Relaxed structures from a DFT study of Cu at the coincidence interface of Rh(111) with Ti(0001)

They can include metastable forms and reference structures, such as a clean host or a free molecule. Learned potentials proposed many of the starting structures, and made any amorphous part.

A periodic cell (CuRh95Ti52), relaxed in r2SCAN with the first 29 atoms held:
148
Lattice="10.749 0 0 -5.3745 9.3089 0 -5.3745 3.103 22.1486" pbc="T T T"
Ti -4.969 7.659 18.939
Ti -3.785 2.795 19.011
Ti -0.864 3.446 18.991
Ti 2.001 4.011 18.991
Ti 4.849 4.749 19.002
Ti -2.893 5.594 19.023
Ti 0.08 6.21 18.991
Ti 2.954 6.893 19.023
Ti -1.983 8.308 19.002
Ti 0.976 9.065 19.011
Ti -7.024 9.92 19.002
Ti -4.219 10.489 19.023
Ti -1.349 11.116 19.011
Rh 0.406 4.556 21.026
Rh -6.277 6.887 21.047
Rh -3.647 6.912 21.047
Rh -4.983 9.177 21.047
Rh -2.258 4.454 21.055
Rh -4.87 4.568 21.092
Rh 3.139 4.638 21.051
Rh -1.033 6.882 21.051
Rh 1.65 6.914 21.055
Rh -7.695 9.118 21.092
Rh -2.342 9.29 21.092
Rh -6.264 11.456 21.051
Rh -3.549 11.609 21.055
Rh 0.303 9.237 21.178
Rh -8.971 11.435 21.178
Rh -0.864 11.614 21.178
Rh 1.772 0.651 1.219
Rh 4.45 0.664 1.193
Rh 7.12 0.7 1.194
Rh 9.811 0.716 1.223
Rh 0.413 3.004 1.192
Rh 3.088 2.979 1.189
Rh 5.754 2.995 1.193
Rh 8.44 3.016 1.192
Rh -0.951 5.32 1.193
Rh 1.739 5.345 1.193
Rh 4.396 5.318 1.223
Rh 7.082 5.32 1.22
Rh -2.257 7.632 1.224
Rh 0.421 7.672 1.192
Rh 3.096 7.697 1.221
Rh 5.775 7.659 1.259
Rh -0.946 2.243 3.39
Rh 1.743 2.225 3.392
Rh 4.425 2.22 3.385
Rh 7.112 2.235 3.387
Rh 3.07 4.549 3.389
Rh 5.756 4.548 3.398
Rh -2.293 4.555 3.396
Rh 0.397 4.556 3.392
Rh -3.63 6.873 3.405
Rh -0.933 6.874 3.392
Rh 1.742 6.886 3.394
Rh 4.419 6.885 3.405
Rh -4.971 9.218 3.402
Rh -2.276 9.2 3.393
Rh 0.407 9.21 3.389
Rh 3.086 9.227 3.396
Rh 0.412 1.46 5.574
Rh 3.096 1.459 5.576
Rh 5.769 1.452 5.578
Rh 8.461 1.454 5.58
Rh -0.944 3.772 5.579
Rh 1.744 3.788 5.58
Rh 4.425 3.783 5.573
Rh 7.113 3.765 5.58
Rh -2.295 6.089 5.576
Rh 0.387 6.106 5.585
Rh 3.068 6.117 5.58
Rh 5.762 6.099 5.571
Rh -3.628 8.429 5.564
Rh -0.951 8.431 5.578
Rh 1.726 8.443 5.582
Rh 4.423 8.444 5.571
Rh -2.308 7.613 7.749
Rh -4.986 7.654 7.719
Rh -3.598 9.988 7.742
Rh -2.272 2.991 7.781
Rh 0.41 3.022 7.767
Rh 3.087 3.028 7.763
Rh 5.751 3.005 7.775
Rh -3.646 5.29 7.754
Rh -0.957 5.308 7.776
Rh 1.718 5.343 7.78
Rh 4.392 5.354 7.76
Rh 0.37 7.647 7.781
Rh 3.049 7.685 7.751
Rh -6.283 9.999 7.754
Rh -0.949 9.973 7.78
Rh 1.742 9.999 7.783
Cu 1.831 2.212 9.883
Rh -4.886 9.192 9.938
Rh 5.651 4.533 10.024
Rh -3.726 6.802 9.956
Rh 4.379 6.986 9.963
Rh -2.252 9.127 10.009
Rh 3.12 9.324 10.026
Rh -0.805 2.201 10.078
Rh 4.407 2.197 10.095
Rh 7.048 2.232 10.081
Rh -2.331 4.465 10.073
Rh 0.394 4.565 10.081
Rh 3.041 4.63 10.084
Rh -1.033 6.812 10.083
Rh 1.68 6.964 10.066
Rh 0.392 9.248 10.077
Ti -2.118 2.22 12.091
Ti 0.749 2.913 12.095
Ti 3.771 3.527 12.121
Ti -4.016 4.375 12.105
Ti -1.167 5.091 12.136
Ti 1.705 5.668 12.12
Ti 4.634 6.325 12.123
Ti -3.188 7.311 12.111
Ti -0.325 7.931 12.107
Ti 2.487 8.49 12.109
Ti -5.507 9.363 12.117
Ti -2.518 10.111 12.105
Ti 0.448 10.756 12.194
Ti -3.714 2.686 14.429
Ti -0.829 3.354 14.376
Ti 2.077 4.043 14.366
Ti 4.969 4.745 14.415
Ti -2.892 5.542 14.376
Ti 0.04 6.248 14.383
Ti 2.938 6.934 14.379
Ti -4.944 7.66 14.361
Ti -2.009 8.393 14.409
Ti 0.872 9.081 14.434
Ti -7.067 9.843 14.406
Ti -4.135 10.514 14.351
Ti -1.24 11.207 14.433
Ti 0.806 2.86 16.736
Ti 3.725 3.57 16.739
Ti -4.12 4.369 16.713
Ti -1.248 5.061 16.735
Ti 1.682 5.736 16.734
Ti -6.195 6.438 16.693
Ti -3.286 7.198 16.693
Ti -0.393 7.92 16.741
Ti 2.522 8.572 16.711
Ti -5.402 9.344 16.684
Ti -2.541 10.028 16.71
Ti -7.476 11.481 16.74
Ti 0.413 10.762 16.768

A periodic cell (CuRh96Ti52), relaxed in r2SCAN with the first 29 atoms held:
149
Lattice="10.749 0 0 -5.3745 9.3089 0 -5.3745 3.103 22.1486" pbc="T T T"
Ti -4.969 7.659 18.939
Ti -3.785 2.795 19.011
Ti -0.864 3.446 18.991
Ti 2.001 4.011 18.991
Ti 4.849 4.749 19.002
Ti -2.893 5.594 19.023
Ti 0.08 6.21 18.991
Ti 2.954 6.893 19.023
Ti -1.983 8.308 19.002
Ti 0.976 9.065 19.011
Ti -7.024 9.92 19.002
Ti -4.219 10.489 19.023
Ti -1.349 11.116 19.011
Rh 0.406 4.556 21.026
Rh -6.277 6.887 21.047
Rh -3.647 6.912 21.047
Rh -4.983 9.177 21.047
Rh -2.258 4.454 21.055
Rh -4.87 4.568 21.092
Rh 3.139 4.638 21.051
Rh -1.033 6.882 21.051
Rh 1.65 6.914 21.055
Rh -7.695 9.118 21.092
Rh -2.342 9.29 21.092
Rh -6.264 11.456 21.051
Rh -3.549 11.609 21.055
Rh 0.303 9.237 21.178
Rh -8.971 11.435 21.178
Rh -0.864 11.614 21.178
Rh 1.761 0.658 1.215
Rh 4.44 0.673 1.188
Rh 7.108 0.711 1.189
Rh 9.8 0.724 1.219
Rh 0.402 3.012 1.189
Rh 3.077 2.989 1.187
Rh 5.741 3.004 1.185
Rh 8.429 3.025 1.185
Rh -0.958 5.327 1.19
Rh 4.383 5.327 1.22
Rh 7.072 5.328 1.216
Rh 1.728 5.353 1.189
Rh -2.265 7.641 1.22
Rh 0.411 7.68 1.189
Rh 3.085 7.706 1.218
Rh 5.765 7.666 1.256
Rh 1.724 2.238 3.385
Rh 4.408 2.237 3.38
Rh -0.964 2.26 3.382
Rh 7.095 2.253 3.377
Rh -2.31 4.568 3.389
Rh 0.38 4.568 3.389
Rh 3.052 4.56 3.386
Rh 5.74 4.563 3.393
Rh -3.646 6.884 3.399
Rh -0.949 6.884 3.388
Rh 1.724 6.898 3.389
Rh 4.4 6.896 3.398
Rh -4.99 9.23 3.395
Rh -2.293 9.21 3.384
Rh 0.387 9.224 3.379
Rh 3.067 9.241 3.387
Rh 0.379 1.475 5.563
Rh 3.07 1.476 5.555
Rh 5.741 1.477 5.558
Rh 8.426 1.481 5.562
Rh -0.963 3.789 5.586
Rh 1.72 3.802 5.581
Rh 4.401 3.801 5.571
Rh 7.093 3.792 5.577
Rh -2.313 6.105 5.576
Rh 0.368 6.122 5.582
Rh 3.046 6.133 5.572
Rh 5.742 6.116 5.561
Rh -3.654 8.445 5.552
Rh -0.972 8.447 5.566
Rh 1.7 8.464 5.566
Rh 4.39 8.464 5.555
Rh 4.374 5.38 7.747
Rh -2.323 7.642 7.734
Rh -5.022 7.677 7.688
Rh 3.006 7.71 7.737
Rh -6.358 10.025 7.726
Rh -3.635 10.008 7.707
Rh -0.978 9.997 7.75
Rh -2.301 3.026 7.786
Rh 0.389 3.019 7.781
Rh 3.064 3.045 7.773
Rh 5.737 3.034 7.765
Rh -3.671 5.34 7.777
Rh -0.971 5.324 7.784
Rh 1.699 5.358 7.774
Rh 0.345 7.676 7.779
Rh 1.687 10.034 7.756
Cu -4.961 9.247 9.723
Rh 4.338 7.058 9.929
Rh -2.315 9.158 9.917
Rh 1.803 2.186 10.019
Rh 4.42 2.239 10.041
Rh 5.662 4.578 10.023
Rh -1.038 6.816 10.029
Rh -3.777 6.876 9.969
Rh 2.992 9.299 9.976
Rh -0.921 2.212 10.063
Rh 7.056 2.282 10.057
Rh -2.366 4.532 10.121
Rh 0.399 4.538 10.094
Rh 3.057 4.655 10.07
Rh 1.647 6.951 10.062
Rh 0.321 9.263 10.129
Ti -6.134 9.346 11.919
Ti 4.706 6.303 12.033
Ti 0.857 2.742 12.06
Ti 3.845 3.539 12.127
Ti 1.779 5.564 12.143
Ti -2.832 6.912 12.078
Ti -0.195 7.787 12.12
Rh -3.959 9.031 12.125
Ti -1.885 10.113 12.109
Ti -2.108 2.328 12.194
Ti -4.016 4.317 12.168
Ti -1.006 4.92 12.172
Ti 2.348 8.39 12.191
Ti 0.677 10.771 12.225
Ti -4.904 7.626 14.316
Ti -0.705 3.295 14.43
Ti 2.105 3.979 14.382
Ti 4.987 4.799 14.411
Ti -2.8 5.445 14.425
Ti 0.09 6.237 14.399
Ti 3.001 6.891 14.372
Ti -2.012 8.343 14.387
Ti -4.093 10.457 14.358
Ti -3.675 2.702 14.508
Ti 0.789 9.065 14.466
Ti -7.125 9.837 14.464
Ti -1.138 11.265 14.483
Ti -5.365 9.307 16.625
Ti 0.846 2.824 16.741
Ti -4.128 4.369 16.735
Ti -1.216 5.036 16.742
Ti 1.707 5.718 16.736
Ti -6.166 6.458 16.694
Ti -3.293 7.199 16.67
Ti -0.411 7.906 16.75
Ti 2.503 8.542 16.715
Ti -2.512 10.011 16.693
Ti 3.75 3.58 16.75
Ti 0.453 10.74 16.786
Ti -7.441 11.498 16.762

A periodic cell (CuRh95Ti52), relaxed in r2SCAN with the first 29 atoms held:
148
Lattice="10.749 0 0 -5.3745 9.3089 0 -5.3745 3.103 22.1486" pbc="T T T"
Ti -4.969 7.659 18.939
Ti -3.785 2.795 19.011
Ti -0.864 3.446 18.991
Ti 2.001 4.011 18.991
Ti 4.849 4.749 19.002
Ti -2.893 5.594 19.023
Ti 0.08 6.21 18.991
Ti 2.954 6.893 19.023
Ti -1.983 8.308 19.002
Ti 0.976 9.065 19.011
Ti -7.024 9.92 19.002
Ti -4.219 10.489 19.023
Ti -1.349 11.116 19.011
Rh 0.406 4.556 21.026
Rh -6.277 6.887 21.047
Rh -3.647 6.912 21.047
Rh -4.983 9.177 21.047
Rh -2.258 4.454 21.055
Rh -4.87 4.568 21.092
Rh 3.139 4.638 21.051
Rh -1.033 6.882 21.051
Rh 1.65 6.914 21.055
Rh -7.695 9.118 21.092
Rh -2.342 9.29 21.092
Rh -6.264 11.456 21.051
Rh -3.549 11.609 21.055
Rh 0.303 9.237 21.178
Rh -8.971 11.435 21.178
Rh -0.864 11.614 21.178
Rh 1.776 0.652 1.219
Rh 4.454 0.665 1.196
Rh 7.123 0.701 1.193
Rh 9.815 0.716 1.223
Rh 0.42 3.003 1.2
Rh 3.092 2.981 1.189
Rh 5.757 2.996 1.192
Rh 8.442 3.014 1.199
Rh -0.947 5.324 1.2
Rh 1.743 5.346 1.192
Rh 4.399 5.319 1.222
Rh 7.084 5.322 1.219
Rh -2.253 7.636 1.222
Rh 0.425 7.673 1.19
Rh 3.1 7.699 1.22
Rh 5.779 7.662 1.259
Rh -0.94 2.244 3.393
Rh 1.75 2.227 3.394
Rh 4.431 2.219 3.387
Rh 7.117 2.237 3.388
Rh 3.078 4.55 3.391
Rh 5.762 4.549 3.396
Rh -2.288 4.557 3.395
Rh 0.404 4.557 3.396
Rh -3.624 6.876 3.405
Rh -0.927 6.874 3.39
Rh 1.748 6.889 3.395
Rh 4.425 6.886 3.404
Rh -4.964 9.218 3.405
Rh -2.267 9.202 3.395
Rh 0.411 9.212 3.389
Rh 3.091 9.227 3.397
Rh 0.421 1.463 5.576
Rh 3.107 1.457 5.582
Rh 5.771 1.453 5.583
Rh 8.465 1.456 5.577
Rh -0.936 3.773 5.586
Rh 1.75 3.787 5.582
Rh 4.431 3.778 5.579
Rh 7.121 3.763 5.58
Rh -2.282 6.095 5.575
Rh 0.391 6.11 5.583
Rh 3.075 6.117 5.576
Rh 5.772 6.102 5.568
Rh -3.612 8.437 5.572
Rh -0.941 8.439 5.583
Rh 1.727 8.448 5.585
Rh 4.43 8.446 5.569
Rh -3.631 5.294 7.749
Rh -4.97 7.66 7.715
Rh 3.058 7.686 7.75
Rh -3.59 9.999 7.744
Rh -2.267 2.992 7.778
Rh 0.428 3.015 7.776
Rh 3.091 3.038 7.777
Rh 5.766 3.014 7.773
Rh -0.942 5.312 7.777
Rh 1.728 5.346 7.778
Rh 4.409 5.359 7.753
Rh -2.297 7.614 7.75
Rh 0.385 7.644 7.779
Rh -6.277 10 7.752
Cu -0.927 9.976 7.79
Rh 1.757 9.995 7.78
Rh -3.705 6.803 9.945
Rh 4.405 6.985 9.941
Rh -4.865 9.182 9.945
Rh 5.674 4.539 10.03
Rh -2.216 9.14 10.021
Rh 3.131 9.303 10.028
Rh -0.84 2.198 10.06
Rh 1.844 2.226 10.056
Rh 4.445 2.186 10.053
Rh 7.073 2.219 10.07
Rh -2.331 4.473 10.066
Rh 0.403 4.558 10.089
Rh 3.067 4.659 10.061
Rh -1.015 6.822 10.063
Rh 1.701 6.965 10.067
Rh 0.417 9.238 10.085
Ti -2.139 2.219 12.091
Ti 0.741 2.898 12.121
Ti 3.725 3.509 12.077
Ti -4.031 4.367 12.114
Ti -1.186 5.101 12.124
Ti 1.683 5.659 12.123
Ti 4.598 6.314 12.109
Ti -3.206 7.31 12.102
Ti -0.338 7.928 12.111
Ti 2.454 8.499 12.114
Ti -5.54 9.354 12.106
Ti -2.576 10.103 12.115
Ti 0.415 10.756 12.185
Ti -4.959 7.655 14.348
Ti -3.73 2.676 14.428
Ti -0.857 3.37 14.379
Ti 2.079 4.043 14.375
Ti 4.943 4.737 14.404
Ti -2.903 5.543 14.376
Ti 0.024 6.241 14.383
Ti 2.921 6.94 14.375
Ti -2.018 8.386 14.41
Ti 0.854 9.085 14.435
Ti -7.075 9.844 14.405
Ti -4.16 10.497 14.375
Ti -1.263 11.217 14.426
Ti 0.796 2.863 16.734
Ti 3.724 3.57 16.738
Ti -4.128 4.37 16.71
Ti -1.254 5.061 16.736
Ti 1.678 5.738 16.734
Ti -6.2 6.437 16.688
Ti -3.296 7.202 16.69
Ti -0.398 7.918 16.743
Ti 2.515 8.575 16.713
Ti -5.41 9.335 16.687
Ti -2.54 10.031 16.71
Ti -7.479 11.482 16.739
Ti 0.405 10.763 16.768

A slab (CuRh95Ti52, net moment 13.5 μB), relaxed in r2SCAN with the first 29 atoms held:
148
Lattice="10.749 0 0 -5.3745 9.3089 0 0 0 32.92" pbc="T T F"
Ti 9.1 0.612 13.345
Ti -0.865 3.447 13.334
Ti 2.001 4.011 13.334
Ti 4.849 4.749 13.345
Ti 0.08 6.211 13.334
Ti 5.78 7.66 13.281
Ti -1.983 8.309 13.345
Ti 1.156 1.181 13.366
Ti 4.026 1.808 13.354
Ti 6.964 2.796 13.354
Ti -2.893 5.595 13.366
Ti 2.954 6.894 13.366
Ti 0.976 9.066 13.354
Rh -0.889 2.148 15.394
Rh 1.826 2.3 15.398
Rh -2.259 4.455 15.398
Rh 0.405 4.557 15.369
Rh 3.139 4.639 15.394
Rh 5.879 4.569 15.435
Rh -3.647 6.913 15.39
Rh -1.033 6.882 15.394
Rh 1.649 6.914 15.398
Rh 4.472 6.888 15.39
Rh 3.054 9.119 15.435
Rh -4.983 9.178 15.39
Rh -2.342 9.291 15.435
Rh 7.153 2.127 15.521
Rh 4.511 2.305 15.521
Rh 0.302 9.237 15.521
Ti 10.731 0.024 6.503
Ti 2.888 0.735 6.498
Ti 5.779 1.454 6.528
Ti 8.659 2.181 6.524
Ti 0.811 2.888 6.526
Ti 3.709 3.585 6.524
Ti 6.602 4.317 6.499
Ti -1.245 5.04 6.525
Ti 1.647 5.743 6.524
Ti 4.541 6.457 6.503
Ti -3.31 7.19 6.504
Ti -0.406 7.904 6.525
Ti 2.473 8.619 6.499
Ti 9.085 0.505 8.676
Ti 1.243 1.201 8.671
Ti 4.119 1.907 8.696
Ti 7.002 2.665 8.696
Ti -0.842 3.361 8.694
Ti 2.063 4.076 8.694
Ti 4.948 4.791 8.676
Ti -2.92 5.509 8.671
Ti -0.008 6.232 8.694
Ti 2.89 6.96 8.671
Ti 5.779 7.66 8.666
Ti -2.07 8.374 8.676
Ti 0.842 9.098 8.696
Ti 10.715 0.035 11.051
Ti 2.834 0.719 11.065
Ti 5.779 1.454 11.114
Ti 8.637 2.177 11.088
Ti 0.798 2.865 11.091
Ti 3.724 3.567 11.088
Ti 6.616 4.372 11.064
Ti -1.257 5.063 11.091
Ti 1.675 5.743 11.091
Ti 4.541 6.438 11.051
Ti -3.292 7.199 11.051
Ti -0.397 7.926 11.088
Ti 2.514 8.579 11.065
Rh 8.499 1.429 17.715
Rh 0.43 1.467 17.681
Rh 3.105 1.491 17.711
Rh -0.917 3.767 17.689
Rh 1.753 3.805 17.688
Rh 4.445 3.82 17.715
Rh 7.152 3.753 17.712
Rh -2.28 6.081 17.681
Rh 0.385 6.098 17.688
Rh 3.071 6.122 17.681
Rh 5.794 6.108 17.682
Rh -3.629 8.447 17.682
Rh -0.973 8.422 17.715
Rh 1.713 8.426 17.711
Rh 4.432 8.426 17.682
Rh 5.782 1.454 17.758
Rh 1.756 0.681 19.878
Rh 4.429 0.678 19.906
Rh 7.129 0.67 19.906
Rh 9.827 0.669 19.877
Rh 0.417 3.003 19.877
Rh 3.1 3.022 19.885
Rh 5.786 3.012 19.906
Rh 8.48 2.992 19.886
Rh -0.943 5.325 19.877
Rh 1.748 5.341 19.877
Rh 4.439 5.35 19.877
Rh 7.126 5.327 19.878
Rh -2.296 7.652 19.877
Rh 0.39 7.657 19.886
Rh 3.09 7.663 19.878
Rh 5.782 7.66 19.88
Rh -0.931 2.229 22.08
Rh 1.751 2.23 22.081
Rh 4.435 2.233 22.093
Rh 7.131 2.231 22.093
Rh -2.279 4.557 22.081
Rh 0.408 4.557 22.076
Rh 3.094 4.561 22.081
Rh 5.782 4.56 22.08
Rh -3.625 6.884 22.084
Rh -0.938 6.881 22.08
Rh 1.752 6.884 22.08
Rh 4.44 6.886 22.084
Rh -4.966 9.209 22.084
Rh -2.282 9.21 22.08
Rh 0.406 9.207 22.093
Rh 3.098 9.21 22.079
Rh 0.408 1.447 24.263
Rh 3.092 1.448 24.262
Rh 8.472 1.447 24.26
Rh 5.781 1.454 24.267
Rh -0.938 3.78 24.258
Rh 1.752 3.781 24.258
Rh 4.441 3.787 24.26
Rh 7.119 3.787 24.262
Rh -2.287 6.111 24.264
Rh 0.406 6.11 24.258
Rh 3.099 6.113 24.263
Rh 5.78 6.123 24.275
Rh -3.636 8.428 24.275
Rh -0.945 8.437 24.261
Rh 1.756 8.437 24.262
Rh 4.45 8.429 24.275
Rh 1.756 0.687 26.412
Rh 4.437 0.673 26.417
Rh 7.135 0.677 26.416
Rh 9.818 0.689 26.411
Rh 0.412 3.004 26.414
Rh 3.098 3.006 26.416
Rh 5.783 3.012 26.417
Rh 8.472 3.005 26.415
Rh -0.934 5.331 26.414
Rh 1.754 5.335 26.414
Rh 4.431 5.329 26.412
Rh 7.134 5.328 26.412
Rh -2.268 7.653 26.412
Rh 0.411 7.659 26.415
Rh 3.091 7.658 26.412
Cu 5.786 7.66 26.463

A slab (CuRh95Ti52, net moment 14.1 μB), relaxed in r2SCAN with the first 29 atoms held:
148
Lattice="10.749 0 0 -5.3745 9.3089 0 0 0 32.92" pbc="T T F"
Ti 9.1 0.612 13.345
Ti -0.865 3.447 13.334
Ti 2.001 4.011 13.334
Ti 4.849 4.749 13.345
Ti 0.08 6.211 13.334
Ti 5.78 7.66 13.281
Ti -1.983 8.309 13.345
Ti 1.156 1.181 13.366
Ti 4.026 1.808 13.354
Ti 6.964 2.796 13.354
Ti -2.893 5.595 13.366
Ti 2.954 6.894 13.366
Ti 0.976 9.066 13.354
Rh -0.889 2.148 15.394
Rh 1.826 2.3 15.398
Rh -2.259 4.455 15.398
Rh 0.405 4.557 15.369
Rh 3.139 4.639 15.394
Rh 5.879 4.569 15.435
Rh -3.647 6.913 15.39
Rh -1.033 6.882 15.394
Rh 1.649 6.914 15.398
Rh 4.472 6.888 15.39
Rh 3.054 9.119 15.435
Rh -4.983 9.178 15.39
Rh -2.342 9.291 15.435
Rh 7.153 2.127 15.521
Rh 4.511 2.305 15.521
Rh 0.302 9.237 15.521
Ti 10.731 0.024 6.503
Ti 2.888 0.735 6.498
Ti 5.779 1.454 6.528
Ti 8.66 2.18 6.524
Ti 0.811 2.888 6.525
Ti 3.709 3.585 6.524
Ti 6.602 4.317 6.498
Ti -1.245 5.04 6.525
Ti 1.647 5.743 6.524
Ti 4.542 6.457 6.504
Ti -3.31 7.19 6.503
Ti -0.406 7.904 6.525
Ti 2.473 8.619 6.498
Ti 9.085 0.505 8.676
Ti 1.243 1.201 8.671
Ti 4.118 1.907 8.696
Ti 7.002 2.665 8.696
Ti -0.842 3.361 8.694
Ti 2.063 4.076 8.694
Ti 4.948 4.791 8.676
Ti -2.92 5.508 8.671
Ti -0.008 6.232 8.694
Ti 2.89 6.96 8.671
Ti 5.779 7.66 8.666
Ti -2.071 8.374 8.676
Ti 0.842 9.098 8.696
Ti 10.715 0.035 11.05
Ti 2.833 0.719 11.065
Ti 5.779 1.454 11.115
Ti 8.638 2.177 11.088
Ti 0.798 2.864 11.091
Ti 3.724 3.567 11.088
Ti 6.617 4.372 11.064
Ti -1.257 5.063 11.091
Ti 1.675 5.743 11.091
Ti 4.541 6.437 11.05
Ti -3.291 7.198 11.05
Ti -0.397 7.926 11.088
Ti 2.514 8.579 11.065
Rh 8.5 1.428 17.712
Rh 0.43 1.465 17.681
Rh 3.104 1.49 17.709
Rh -0.922 3.764 17.696
Rh 1.757 3.803 17.695
Rh 4.445 3.821 17.712
Rh 7.153 3.754 17.709
Rh -2.282 6.083 17.682
Rh 0.385 6.103 17.696
Rh 3.073 6.123 17.681
Rh 5.794 6.108 17.683
Rh -3.629 8.447 17.682
Rh -0.974 8.422 17.712
Rh 1.714 8.426 17.709
Rh 4.432 8.426 17.682
Rh 5.782 1.454 17.751
Rh 1.757 0.68 19.881
Rh 4.434 0.681 19.899
Rh 7.125 0.673 19.899
Rh 9.826 0.668 19.88
Rh 0.417 3.004 19.875
Rh 3.102 3.021 19.888
Rh 5.786 3.007 19.899
Rh 8.479 2.991 19.889
Rh -0.942 5.324 19.875
Rh 1.747 5.342 19.875
Rh 4.44 5.349 19.879
Rh 7.124 5.326 19.881
Rh -2.295 7.653 19.88
Rh 0.39 7.658 19.888
Rh 3.089 7.664 19.88
Rh 5.782 7.66 19.877
Rh -0.93 2.23 22.08
Rh 1.751 2.23 22.08
Rh 4.433 2.235 22.086
Rh 7.133 2.232 22.086
Rh -2.278 4.557 22.08
Rh 0.408 4.556 22.076
Rh 3.093 4.561 22.08
Rh 5.783 4.553 22.088
Rh -3.624 6.884 22.084
Rh -0.938 6.879 22.079
Rh 1.752 6.882 22.08
Rh 4.441 6.886 22.084
Rh -4.966 9.209 22.084
Rh -2.275 9.213 22.088
Rh 0.407 9.203 22.086
Rh 3.092 9.213 22.088
Cu 5.781 1.454 24.223
Rh 0.408 1.451 24.263
Rh 3.095 1.455 24.263
Rh 8.468 1.455 24.263
Rh -0.935 3.781 24.254
Rh 1.749 3.783 24.254
Rh 4.437 3.781 24.262
Rh 7.125 3.78 24.264
Rh -2.285 6.109 24.263
Rh 0.405 6.107 24.254
Rh 3.095 6.112 24.263
Rh 5.78 6.108 24.271
Rh -3.624 8.436 24.271
Rh -0.937 8.435 24.262
Rh 1.748 8.436 24.264
Rh 4.436 8.436 24.272
Rh 1.76 0.68 26.419
Rh 4.454 0.684 26.378
Rh 7.117 0.685 26.38
Rh 9.814 0.683 26.418
Rh 0.412 3.007 26.411
Rh 3.1 3.004 26.407
Rh 5.783 2.991 26.378
Rh 8.47 3.004 26.406
Rh -0.933 5.33 26.411
Rh 1.751 5.332 26.412
Rh 4.438 5.328 26.418
Rh 7.128 5.327 26.419
Rh -2.272 7.659 26.418
Rh 0.41 7.661 26.407
Rh 3.093 7.663 26.419
Rh 5.785 7.66 26.422

A slab (CuRh96Ti52, net moment 15.1 μB), relaxed in r2SCAN with the first 29 atoms held:
149
Lattice="10.749 0 0 -5.3745 9.3089 0 0 0 32.92" pbc="T T F"
Ti 9.1 0.612 13.345
Ti -0.865 3.447 13.334
Ti 2.001 4.011 13.334
Ti 4.849 4.749 13.345
Ti 0.08 6.211 13.334
Ti 5.78 7.66 13.281
Ti -1.983 8.309 13.345
Ti 1.156 1.181 13.366
Ti 4.026 1.808 13.354
Ti 6.964 2.796 13.354
Ti -2.893 5.595 13.366
Ti 2.954 6.894 13.366
Ti 0.976 9.066 13.354
Rh -0.889 2.148 15.394
Rh 1.826 2.3 15.398
Rh -2.259 4.455 15.398
Rh 0.405 4.557 15.369
Rh 3.139 4.639 15.394
Rh 5.879 4.569 15.435
Rh -3.647 6.913 15.39
Rh -1.033 6.882 15.394
Rh 1.649 6.914 15.398
Rh 4.472 6.888 15.39
Rh 3.054 9.119 15.435
Rh -4.983 9.178 15.39
Rh -2.342 9.291 15.435
Rh 7.153 2.127 15.521
Rh 4.511 2.305 15.521
Rh 0.302 9.237 15.521
Cu 7.407 1.02 4.7
Ti 6.615 4.274 6.449
Ti 10.689 0.033 6.46
Ti 2.877 0.745 6.506
Ti 0.795 2.898 6.525
Ti 3.707 3.575 6.522
Ti -1.239 5.046 6.531
Ti 1.656 5.756 6.523
Ti 4.543 6.45 6.51
Ti -3.313 7.193 6.507
Ti -0.385 7.939 6.479
Ti 2.472 8.613 6.536
Ti 5.76 1.461 6.576
Ti 8.668 2.193 6.567
Ti 9.092 0.505 8.702
Ti 1.217 1.192 8.656
Ti 4.082 1.915 8.727
Ti 6.998 2.671 8.722
Ti -0.824 3.389 8.724
Ti 2.061 4.079 8.686
Ti 4.969 4.779 8.658
Ti -2.941 5.495 8.656
Ti -0.011 6.26 8.677
Ti 2.901 6.931 8.696
Ti 5.774 7.682 8.655
Ti -2.053 8.368 8.662
Ti 0.833 9.09 8.723
Ti 4.549 6.436 11.049
Ti -3.292 7.199 11.048
Ti 10.716 0.034 11.051
Ti 2.827 0.712 11.064
Ti 5.779 1.454 11.115
Ti 8.637 2.176 11.089
Ti 0.809 2.859 11.09
Ti 3.723 3.582 11.086
Ti 6.617 4.375 11.061
Ti -1.259 5.073 11.09
Ti 1.663 5.739 11.09
Ti -0.402 7.926 11.087
Ti 2.514 8.58 11.066
Rh 8.499 1.429 17.714
Rh 0.43 1.467 17.683
Rh 3.104 1.491 17.711
Rh 5.782 1.454 17.749
Rh -0.917 3.767 17.689
Rh 1.753 3.805 17.689
Rh 4.444 3.82 17.715
Rh 7.153 3.754 17.712
Rh -2.28 6.082 17.683
Rh 0.385 6.099 17.689
Rh 3.072 6.122 17.682
Rh 5.794 6.108 17.683
Rh -3.629 8.447 17.683
Rh -0.973 8.421 17.715
Rh 1.714 8.425 17.711
Rh 4.431 8.426 17.683
Rh 1.757 0.681 19.881
Rh 4.431 0.68 19.898
Rh 7.127 0.671 19.898
Rh 9.826 0.669 19.88
Rh 0.417 3.004 19.879
Rh 3.101 3.022 19.887
Rh 5.787 3.009 19.898
Rh 8.48 2.991 19.887
Rh -0.943 5.325 19.879
Rh 1.747 5.341 19.879
Rh 4.439 5.349 19.88
Rh 7.125 5.326 19.881
Rh -2.295 7.653 19.88
Rh 0.39 7.657 19.887
Rh 3.089 7.663 19.881
Rh 5.782 7.66 19.877
Rh -0.931 2.23 22.082
Rh 1.752 2.23 22.082
Rh 4.438 2.232 22.088
Rh 7.129 2.23 22.088
Rh -2.279 4.556 22.082
Rh 0.408 4.557 22.078
Rh 3.093 4.56 22.082
Rh 5.782 4.562 22.086
Rh -3.624 6.884 22.084
Rh -0.937 6.88 22.082
Rh 1.751 6.884 22.082
Rh 4.439 6.885 22.084
Rh -4.966 9.21 22.085
Rh -2.283 9.208 22.086
Rh 0.406 9.209 22.088
Rh 3.1 9.209 22.086
Rh 0.408 1.453 24.265
Rh 3.093 1.454 24.265
Rh 5.781 1.454 24.263
Rh 8.47 1.453 24.263
Rh -0.937 3.78 24.263
Rh 1.75 3.782 24.263
Rh 4.437 3.783 24.264
Rh 7.124 3.782 24.264
Rh -2.283 6.108 24.265
Rh 0.405 6.109 24.263
Rh 3.093 6.11 24.265
Rh 5.78 6.11 24.268
Rh -3.625 8.435 24.268
Rh -0.939 8.435 24.264
Rh 1.75 8.435 24.264
Rh 4.438 8.435 24.268
Rh 1.756 0.678 26.421
Rh 4.442 0.677 26.418
Rh 7.128 0.679 26.418
Rh 9.817 0.68 26.42
Rh 0.412 3.006 26.417
Rh 3.098 3.006 26.418
Rh 5.784 3.005 26.418
Rh 8.472 3.005 26.418
Rh -0.933 5.331 26.417
Rh 1.753 5.333 26.418
Rh 4.439 5.333 26.42
Rh 7.127 5.331 26.421
Rh -2.276 7.657 26.42
Rh 0.41 7.659 26.418
Rh 3.097 7.662 26.421
Rh 5.785 7.66 26.422
